DFT results

a CrTiZrN3(110) slab (space group I4mm) (t_film = 8.7 Å) was studied in DFT-r2SCAN, where its work function equals 2.74 eV.
Within rMS-RPBEl, a neutral Ag vacancy in Au3Ag2In (space group Pmmn) (24-atom cell) is found to have a density of states within about 0.4 eV of the Fermi level of 0.281 states/eV per atom.
A neutral C vacancy (next to 3 Ta and 2 W) in Ta3W5C3N5 (space group Pm) (32-atom cell) was studied in DFT-HSE06, where its density of states within about 0.4 eV of the Fermi level equals 0.274 states/eV per atom.
Within r²SCAN+D3(BJ)-ATM, Na2PtS2 (space group Immm) is found to have a theoretical smallest direct gap of 1.811 eV.
TaPt2Al5 (space group Fmmm) was studied in DFT-HSE06, where its density of states within about 0.4 eV of the Fermi level equals 0.258 states/eV per atom.
Within DFT-PBEsol, a Ru2Ni2Cu3(11-20) slab (space group R3m) (t_film = 3.9 Å) (remark: doubtful) is found to have a largest spin moment on one atom of 0.615 μB.
Within rev-vdW-DF2, the (010) surface of Pd5Ag (space group Cmmm) (11.7 Å film) is found to have a density of states within about 0.2 eV of the Fermi level of 1.478 states/eV per atom.
Within DFT-r2SCAN, an YScAuAg(110) slab (space group P4mm) (t_film = 4.9 Å) is found to have a density of states within about 0.2 eV of the Fermi level of 0.808 states/eV per atom.
The (11-20) surface of MgCd4S2Te3 (space group R3m) (6.6 Å film) was studied in BEEF-vdW (remark: doubtful: it includes the strain energy of another functional's geometry), where its surface energy equals 0.29 J/m2.
Within r²SCAN-L, Ga incorporated on the Mg sublattice (site 1 of 2) in HP-clinoenstatite MgSiO3 (substitution level 1/12) (remark: doubtful: it includes the strain energy of another functional's geometry) is found to have a substitution energy of 5.14 eV.
Within DFT-r2SCAN, Ba4Zn6TlGaSn8 (space group I-42m) is found to have a density of 6.762 g/cm³, a mean distance to the nearest neighbour of 2.931 Å, a lattice constant a of 6.882 Å, a lattice constant c of 22.46 Å, a mean distance from Ga to its 4 nearest neighbours of 2.761 Å and a mean distance from Tl to its 4 nearest neighbours of 2.963 Å.
A neutral Ba vacancy (site 1 of 2) in Ba3Ti2MoO9 (space group P-3m1) (30-atom supercell, elemental reference states) was studied in mBEEF (remark: doubtful: it includes the strain energy of another functional's geometry), where its formation energy equals 4.41 eV.
MgPt2Zn2Ga2 (space group R-3m) was studied in DFT-PBEsol, where its density of states within about 0.4 eV of the Fermi level equals 0.263 states/eV per atom.
a CaBe2Ge2-type ThCo2P2(100) slab (t_film = 6.0 Å) was studied in DFT-r2SCAN (remark: doubtful), where its work function equals 3.80 eV.
A neutral H interstitial in PdBiTe (space group P213) (24-atom cell) was studied in DFT-r2SCAN, where its largest shift of a host atom equals 0.121 Å.
Within vdW-DF-cx, Pt substituting for Rh in CdRh2O4 (space group I41/amd) (1 in 8) is found to have a theoretical widest gap near the Fermi level of 0.542 eV and a theoretical gap between filled and empty levels of 0.000 eV.
Within r²SCAN+SOC, Zn incorporated on the Pd sublattice in delta-Pd2Al3 (substitution level 1/18) is found to have a density of states within about 0.4 eV of the Fermi level of 0.215 states/eV per atom.
Ti substituting for Sc in ScRh3C (space group Pm-3m) (1 in 8) was studied in rev-vdW-DF2 (remark: doubtful: it includes the strain energy of another functional's geometry), where its substitution energy equals 1.35 eV.
Within DFT-PBEsol, the (11-20) surface of Sc3C (space group R-3m) (6.5 Å film) is found to have a theoretical band gap of 0.00 eV.
Within GAM, Cr incorporated on the Cu sublattice (site 1 of 2) in enargite-type Cu3SbS4 (substitution level 1/12) is found to have a density of states within about 0.4 eV of the Fermi level of 0.442 states/eV per atom.
A 2D sheet of Sn2SSe (space group Pmc2_1) (1-layer slab) was studied in PET-OMat-S (machine-learned potential) (remark: doubtful: it includes the strain energy of another functional's geometry), where its formation energy equals -0.40 eV/atom.
Within DFT-PBEsol, Nb incorporated on the Cu sublattice in stannite Cu2CdSnSe4 (space group I-42m) (substitution level 1/8) (remark: doubtful: the moment doesn't fit the electron count, so bands are partly filled on this k-mesh) is found to have a net spin moment of the cell of 1.105 μB and a largest spin moment on one atom of 0.540 μB.
Within DFT-HSE06, Cu4MnTe4 (space group I-42m) is found to have a largest spin moment on one atom of 4.327 μB.
A (110) film of PbSbO2I (about 11 Å thick (on the ordered crystal's own axes), with Br for the outermost I) was studied in DFT-PBEsol, where its theoretical smallest direct gap equals 2.418 eV.
a B2PAs(110) slab (space group I-42d) (t_film = 9.8 Å) was studied in DFT-HSE06, where its mean distance to the nearest neighbour equals 1.955 Å, its distance between the film's outermost nuclei equals 8.635 Å and its shortest distance between two atoms equals 1.899 Å.
Ba2Pt6AlP (space group R-3m) was studied in DFT-r2SCAN, where its density of states within about 0.4 eV of the Fermi level equals 0.344 states/eV per atom.
Cd incorporated on the Cu sublattice in BaCuBiSe3 (space group P-1) (substitution level 1/6) was studied in DFT-HSE06, where its theoretical widest gap near the Fermi level equals 1.401 eV and its theoretical gap between filled and empty levels equals 0.000 eV.
Within DFT-PBEsol, a neutral Pd-on-Pt antisite defect (7-fold site) in SrCa2Pt8Pd (space group C2/m) (36-atom supercell, elemental reference states) is found to have a formation energy of 0.29 eV.
Within DFT-r2SCAN, a neutral Se vacancy in Sn4SeTe3 (space group Cmmm) (32-atom cell) is found to have a mean outward shift of the defect site's first shell of neighbours of -0.121 Å and a largest shift of a host atom of 0.540 Å.
a SrTl3(111) slab (space group Pm-3m) (t_film = 8.4 Å) was studied in r²SCAN+SOC, where its surface energy equals 0.44 J/m2.
Within SevenNet-0 (machine-learned potential), Ti4MnCo5 (space group P4/mmm) is found to have a lowest optical phonon at the zone centre (negative if imaginary) of 53.06 cm⁻¹.
A sheet of Hf3TiS8 (space group R-3m) (2 layers) was studied in TASK, where its ionization potential equals 6.68 eV.